Calculated properties

Calculations on BaTe2F10 (space group C2/c) with HSE06 hybrid DFT yield a calculated direct gap E<sub>g</sub>^dir of 6.69 eV, a calculated band gap including spin-orbit coupling of 6.46 eV and a calculated direct band gap with SOC of 6.59 eV.

Calculations on AuLa<sub>5</sub>Te<sub>4</sub> (space group I4/m) with r2SCAN+rVV10 yield a bare conduction-electron plasma energy E<sub>p</sub> of 1.66 eV, a lowest bare plasma energy over all polarisations of 1.12 eV, a position of the lowest plasmon resonance of 10.65 eV, a solar-weighted absorptance of an optically thick sample of 57 %, a visible light transmittance of a 10 nm film of 68 % and a hyperbolic window width of 0.00 eV.